DFT results

[HSE06] diamond cubic Si (Fd-3m), B on Si's site next to interstitial Si, charge 0, spin 1/2, about Cs symmetry, nucleus: Si with 1 B at 1.98 Å and 3 Si at 2.36 to 2.53 Å, part of the defect, 1.98 Å from the atom with the most spin (remark: this charge is never the stable one): net spin on the atom (in its Voronoi cell) = 0.049 electrons, net s spin on the atom (in its PAW sphere) = 0.004 electrons, net p spin on the atom (in its PAW sphere) = 0.023 electrons, net d spin on the atom (in its PAW sphere) = 0.009 electrons
[r2SCAN on HSE06 geometries] monoclinic HfO2 (P21/c), Cr on Hf's site, charge 0, spin 1, about C1 symmetry, nucleus: Hf with 7 O at 2.05 to 2.26 Å, 3.28 Å from the atom with the most spin: net spin on the atom (in its Voronoi cell) = 0.005 electrons
[r2SCAN on HSE06 geometries] 4H-carborundum, silicon-site zinc, 4H polytype, charge +1, spin 3/2, on the hexagonal site of Si, about C3v symmetry, nucleus: C with 4 Si at 1.88 to 1.89 Å, 2.95 Å from the atom with the most spin, mean of 6 alike: net spin on the atom (in its Voronoi cell) = 0.064 electrons